* PbFCl-type BaHCl: r²SCAN bulk modulus 36 GPa
* C16H22N4NiO10S2 [P-1]: r²SCAN+rVV10 other spins edge below the valence band top 0.11 eV, other spins edge above the conduction band bottom 0.00 eV